First-principles data

reaction ring-C6* → chain-C6* on Al-terminated γ-TiAl(110), chain-C6: a chain of bare carbon atoms, ring-C6: a ring of bare carbon atoms / harmonic transition-state theory on r2SCAN+rVV10//rev-vdW-DF2 (remark: the same calculation in rev-vdW-DF2 missed its lab check on barriers; the surface itself rearranges; the slab's lower magnetic state isn't used) / log10 of the forward rate constant in s⁻¹ at 200 °C 7.8 / log10 of the forward rate constant in s⁻¹ at 300 °C 8.8 / log10 of the forward rate constant in s⁻¹ at 400 °C 9.6 / log10(k_−1/s⁻¹), reverse step, T = 300 °C -10.3
vanadium on Mo's site in free-standing monolayer 2H-MoS2 / dielectric-dependent range-separated hybrid r2SCAN / stable charge state at midgap Fermi level -1 e / most positive thermodynamically stable charge 1 e / most negative thermodynamically stable charge -1 e
Y–Ti co-doped polar o-phase HfO2 (Pca2_1) with Y on 6.25% and Ti on 3.12% of cation sites, compensated by vacancies on 1.56% of O sites, unstressed, disorder represented by a single Hf29Y2TiO63 quasirandom cell / r2SCAN+rVV10 / ECN(O) 3.4 / mean bond length at O sites 2.128 Å
InGaZnO4 with an amorphous structure, In atom (bonded to 5 O at 2.05 to 2.30 Å), pristine structure from quench run 4 / LAK on r2SCAN geometries (remark: such values missed their lab check, which had only other elements; a learned potential made the glass; the sign means little, as η is near 1) / ¹¹⁵In nuclear quadrupole coupling constant (C_Q) 239 MHz
EtOH adsorbed on bare Si0.5Ge0.5(100), with buckled dimers (p(2×2)), intact molecule, surface coverage 0.82 nm^-2 / rev-vdW-DF2//r2SCAN+rVV10 (remark: the same calculation in r2SCAN+rVV10 missed its lab check; one random arrangement of the alloy) / adsorption energy, defined as E(adsorbate/surface) − E(surface) − E(free adsorbate) -1.06 eV
OSG network (SiCOH) of composition Si27C18O45H54 with 1.5 silicon atoms per CH3 group, reaction Si-O + H2S → Si-SH + H-O of one molecule with one Si-O bond, for a single site chosen for its low-energy product, bond length 1.64 Å, the Si under attack bound to 3 O and 1 C and the departing O to 2 Si at 134° to that bond / PBE0-D3(BJ) on r2SCAN+rVV10 geometries (remark: barely checked against measurements; the glass is a bond-switching model; probably about 0.2 eV too low, to judge by coupled cluster on molecules; includes a lasting rearrangement of the glass) / relative TS energy ΔETS (w.r.t. the gas-phase reactant and guest-free glass) 1.86 eV
gallium zinc oxide (amorphous, 5 Ga per 1 Zn), O atom (bonded to 2 Ga and 1 Zn; 2.18 Å from the defect) at an O vacancy (charge +2; the missing O was bonded to 3 Ga and 1 Zn; nearest metals Ga at 2.1 Å, Ga at 2.3 Å, Ga at 2.8 Å, Zn at 2.9 Å and Ga at 3.1 Å) / r2SCAN meta-GGA (remark: not checked against measurements; a learned potential made the glass; includes a lasting rearrangement of the glass; without the cell's charged background, about 0.2 eV higher per unit of positive charge; with the core hole its sign may differ) / O 1s XPS binding energy shift (initial-state approximation) referenced to the mean of all O sites in the defect-free film 0.17 eV / ΔEB(O 1s, initial state) with respect to the same site in the defect-free cell 0.52 eV
gas-phase dissociation ZnHEt → ZnEt + H / ωB97M-V//ωB97X-D3(BJ) (remark: not checked against measurements) / bond cleavage energy at 0 K 3.34 eV
clean RuAl(110) surface, surface Al atom (bonded to 6 Ru and 3 Al, and to 2 C and Cr of the adsorbate; 0.1 Å below the adsorbate-free surface's top heavy atom; one of 2 alike) beside intact adsorbed Cr(CO)6, at a coverage of 1.00/nm² / r2SCAN ΔSCF on r2SCAN+rVV10 geometries (remark: its lab check passed, but had no case like this; its calibration, in a metal, may not carry over; at best metastable, as a reacted form is lower) / EB(Al 2p3/2) (EF = 0, calibrated to one experimental line) 72.34 eV
rutile cell of 8 TiO2 formula units in which zirconium replaces 1 of the titanium atoms, (001) epilayer, in-plane strain ε∥ = -2%, space group C2, rutile prototype axes a ≤ b / DFT-LDA (remark: the same calculation in PBEsol on the r2SCAN+rVV10 structure missed its lab check) / ε∞,aa 7.16 / ion-clamped dielectric constant along b 7.16 / ε^∞_cc 8.19
a-SiO2 (4.1 OH/nm²), reaction O-H* + MoOCl4 → O-MoOCl3* + HCl at a full inhibitor layer of ethanol (bound by EtOH + OH* → C2H5O* + H2O; 3.4 per nm²), less one molecule per cell,, surface cell area 1.45 nm² / r2SCAN+rVV10 (remark: not checked against measurements; one patch of a glass that a learned potential made; the separated products may be too high; the slab has a lower form) / reaction energy from the separated reactants to the separated products 0.01 eV
dissociation of an isolated CoCl2(PH3) molecule into CoCl(PH3) and Cl⁻ upon capture of a free electron / B2GP-PLYP-D3(BJ)//ωB97X-D3(BJ) (remark: not checked against measurements) / minimum energy thermochemically required for the reaction at 0 K -0.49 eV
orthorhombic ZrSi2 (1 1 1) surface (space group Cmcm, #63), outer planes as cut: Zr/Zr/Si/Si2 at depths of 0.0/0.7/0.9/1.7 Å, axes: 3.7 × 14.8 × 3.7 Å / RPBE//rev-vdW-DF2 (remark: not checked against measurements) / work function 2.71 eV [experiment: ZrSi2 (Cmcm): work function 3.95 eV]
the gas-phase reaction Zr(SiMe3)Cl3 → ZrCl3 + SiMe3 / a collision-limit estimate on CCSD(T)//PBE0-D3(BJ) (remark: not checked against measurements) / log10 of the upper limit to the high-pressure-limit rate constant (s⁻¹) at 200 °C -7.0 / log10 of the upper limit to the high-pressure-limit rate constant (s⁻¹) at 300 °C -2.4 / log10 of the upper limit to the high-pressure-limit rate constant (s⁻¹) at 400 °C 0.8
the reaction cyclo[CH2CH2CH2CH2CH2CH2CH2CH2]* → cyclo[CH2CH2CH2CH2CH2CH2CH2CH]* + H* on Si-terminated IrSi(011) (axes b < a < c) / rev-vdW-DF2 / C-H separation at the saddle point for the dissociating bond 1.47 Å / magnitude of the imaginary vibrational wavenumber at the saddle point, slab kept rigid 1231 cm^-1 / net atomic Bader charges summed over the adsorbate in the transition state -0.27 e / change in forward activation energy on including zero-point energy -0.13 eV
gas-phase reaction Al(N(CH3)2)3 → AlH(N(CH3)2)2 + CH3NCH2 / ωB97M-V//PBE0-D3(BJ) (remark: not checked against measurements) / ΔHr(T = 298 K) 168.2 kJ/mol
ZrO2 in the tetragonal P42/nmc phase, in-plane cell vectors of the polar phase's (111) plane scaled by +3% biaxial strain, own orientation of lowest energy / r2SCAN+rVV10 (remark: the tetragonal cell is distorted, and is tetragonal only on average; the atoms moved further after the cell was relaxed, which leaves some stress) / average dynamical charge of Zr, Born (transverse) 5.36 e / average dynamical charge of O, Born (transverse) -2.68 e
P42/mnm phase of SnO2 in which silicon substitutes for 3.12% of the tin atoms (8.6×10²⁰ dopants per cm³), periodic dopants in the neutral charge state, lattice vectors of the r2SCAN-relaxed undoped host, spin-orbit effects omitted / TASK on r2SCAN geometries (remark: the same calculation in HSE06 missed its lab check) / theoretical doping-induced change in the separation of the host-like conduction and valence band edges -0.170 eV
monoclinic HfO2 (space group P21/c, #14), O-site vacancy next to a C-for-O substitution, charge -1, spin 1/2, on the O site with 4 Hf at a mean 2.20 Å and the O site with 3 Hf at a mean 2.08 Å, about C1 symmetry, nucleus: Hf with 6 O at 2.03 to 2.24 Å, with the most spin / r2SCAN on HSE06 geometries / Voronoi atomic spin population ρ 0.323 electrons
ilmenite-type BiScO3, stress-free, space group R-3 / r2SCAN+rVV10 (remark: not checked against measurements; the ilmenite-type cell's phonons weren't tested) / average distance from Bi to its bonded neighbors 2.111 Å / effective co-ordination number of bismuth 3 / average distance from Sc to its bonded neighbors 2.105 Å / effective co-ordination number of scandium 6
amorphous Si3N4 with 4.3 NH2 and 4.3 NH per 100 Å² of surface, reaction N-H* + Hf(NMe2)4 → N-Hf(NMe2)3* + HNMe2 (Hf(NMe2)4 = tetrakis(dimethylamido)hafnium) at a full inhibitor layer of CF3COOH (bound by CF3COOH + NH2* → C2O2F3* + NH3; 3.4 per nm²), surface cell area 1.16 nm² / r2SCAN+rVV10 (remark: one patch of a glass that a learned potential made; the slab has a lower form) / Bader charge of the reacting H atom at the transition state 0.51 e / Bader charge of the reacting Hf atom at the transition state 2.43 e
bare TiN(100) compared with a-Si3N4 terminated by 4.3 NH2 and 4.3 NH groups per nm², initial uptake of (1-ethyl-1,4-cyclohexadiene)(ethylbenzene)ruthenium after the inhibitor acetylacetone (enol) (100 Pa; a full layer wherever it stays), under 10 Pa of precursor / transition-state theory on optB88-vdW//r2SCAN+rVV10 (no better than guessing on published processes) (remark: r2SCAN+rVV10 missed its lab check on sticking probabilities; first steps on ideal surfaces, not a film's selectivity; one patch of a glass that a learned potential made; the slab has a lower form; this approach missed its lab check on selectivity; uptake on Si3N4 is rough; uptake on TiN(100) may be too low) / log10(rate on TiN(100) / rate on Si3N4) at 150 °C -30.5 / log10(rate on TiN(100) / rate on Si3N4) at 250 °C -25.0 / log10(rate on TiN(100) / rate on Si3N4) at 350 °C -21.2
InAs (F-43m) with C on 6.25% of the As sites (1.1×10²¹ cm⁻³), periodic array of neutral dopants, at the undoped r2SCAN+rVV10 lattice, no spin-orbit coupling / HSE06 on r2SCAN geometries (remark: not checked against measurements) / free-hole-to-acceptor ratio p/NA 1 / theoretical host bandgap before doping 0.382 eV
rearranged form of bare C54-TiSi2(001), after adsorbing 11.5 H per nm², removal of one surface atom as SiH4(g), 1.57 nm² cell / RPBE//r2SCAN+rVV10 (remark: not checked against measurements; a rebuilt layer, which a real surface needn't reach; an upper bound) / minimum removal energy over the sites sampled, any ligands coming from the surface 0.65 eV
CH3CH2CH3 adsorbed on Rh(111) / r2SCAN+rVV10//rev-vdW-DF2 (remark: the same calculation in rev-vdW-DF2 missed its lab check on binding energies; the slab's lower magnetic state isn't used) / harmonic Gibbs free energy of adsorption at 10 Pa and 200 °C 0.49 eV / harmonic Gibbs free energy of adsorption at 10 Pa and 300 °C 0.71 eV / harmonic Gibbs free energy of adsorption at 10 Pa and 400 °C 0.93 eV
intermediate in the aqueous cleavage of the Si-O bond of Si(CH3)3-OSiH3 (a cluster model of a low-k organosilicate) by HF2⁻, 3 further explicit waters, etchant at 1 mol/L, associative path; at this point: adduct / B3LYP-D4/C-PCM / r(Si–O_leaving) 1.898 Å / d(Si–F) of the new bond 1.947 Å / angle between the newly formed bond and the leaving-group bond 178 °
SiH3(NMe2) adsorbed on hydroxylated bixbyite Y2O3(111), with 3.1 bridging OH per nm², intact molecule, surface coverage 0.52 nm^-2 / r2SCAN+rVV10 / minimum N-Y distance between adsorbate N and surface Y 2.79 Å / minimum H-Y distance between adsorbate H and surface Y 2.29 Å / minimum Si-O distance between adsorbate Si and surface O 1.68 Å / largest adsorption-induced change in Si-H bond length 0.123 Å / largest adsorption-induced change in Si-N bond length 0.100 Å / largest adsorption-induced change in C-N bond length 0.012 Å
SiHMe3 adsorbed on bare Mo(110), intact molecule, surface coverage 0.89 nm^-2 / rev-vdW-DF2 (remark: the same calculation in r2SCAN+rVV10 missed its lab check; at best metastable, as a reacted form is lower in r2SCAN+rVV10) / adsorption energy, defined as E(adsorbate/surface) − E(surface) − E(free adsorbate) -0.42 eV
amorphous In-Ga-Zn oxide (In:Ga:Zn = 2:2:1), Zn atom (bonded to 4 O; 3.69 Å from the defect) at interstitial H (charge -1; as a hydroxyl; nearest metals In at 2.6 Å, In at 2.6 Å, In at 2.8 Å, Zn at 3.1 Å and In at 3.2 Å) / HSE06 on r2SCAN geometries (remark: such values missed their lab check; a learned potential made the glass; metals trap two of the electrons, and in HSE06 such forms are almost never as stable as charge +1; includes a lasting rearrangement of the glass) / ⁶⁷Zn NMR quadrupolar coupling parameter C_Q 17.3 MHz
aqueous cleavage of the Ge-Ge bond of GeH2(GeH3)-GeH3 (a cluster model of germanium) by water (helped by F⁻), microsolvated by 3 additional H2O, c(etchant) = 1 mol/L, direct path without an adduct / ωB97M-V/C-PCM//B3LYP-D4 (remark: this method missed its lab check; no saddle was found, so a constrained structure stands in for it) / first-step activation free energy measured from the separated reactants (Ge–O formation with Ge–Ge scission and H transfer, 25 °C) 137.9 kJ/mol
amorphous TiO2 with 4.1 OH per nm², tricarbonyl(trimethylenemethane)ruthenium adsorbed on a full inhibitor layer of butanethiol (bound by BuSH + OH* → C4H9S* + H2O; 2.7 per nm²), less one molecule per cell,, 1.46 nm² cell / HSE06-D3(BJ)//r2SCAN+rVV10 (remark: not checked against measurements; one patch of a glass that a learned potential made) / molecular E_ads, negative for exothermic adsorption -0.69 eV
pristine Ru(0001), reaction [C5H6O2]H* + Ru(dmpd)2 → [C5H6O2]Ru(dmpd)* + Hdmpd (Ru(dmpd)2 = bis(2,4-dimethylpentadienyl)ruthenium) at a full inhibitor layer of acetylacetone (enol) (bound by Hacac → C5H7O2* + ½ H2; 2.5 per nm²), surface cell area 1.57 nm² / optB88-vdW//r2SCAN+rVV10 (remark: not checked against measurements) / ETS relative to the separated reactants 0.98 eV / activation energy Ea referenced to the adsorbed state 1.99 eV / ΔE_rxn (separated reactants → adsorbed products) 0.11 eV / reaction energy from the separated reactants to the separated products 0.30 eV